According to r²SCAN molecular dynamics, the recoil ejection of SiO from the surface of β-Si<sub>3</sub>N<sub>4</sub>(10-10), initially bare, with 2 N replaced by 3 O at 3.0 per nm² (collective outward surface-normal recoil of 13.9 eV on SiO with its co-shared ligands, 2 Si-N, 1 Si-O and 1 O-Si substrate bonds, Si 0.88 Å below the highest atom, 1.32 nm² cell, 0 K, one trajectory, ejecta = kicked atoms and ligands that came along, less those that separated) has a highest inward force on the departing fragment of 9.31 eV/Å and a rise of the leaving fragment at the point of greatest force pulling it back of 0.53 Å.